Crystal, Symmetry, Method, Result
TiRb3F6, P-1, hybrid DFT (HSE06), computed minimum direct band gap 3.36 eV
MnBa2TlCl8, P-1, hybrid DFT (HSE06), computed minimum direct band gap 1.84 eV; computed energy gap including spin-orbit interaction 1.82 eV
K3LiU3S8, R-3m, hybrid DFT (HSE06), computed minimum direct band gap 2.38 eV
NpCsTe2, P63/mmc, hybrid DFT (HSE06), computed minimum direct band gap 1.88 eV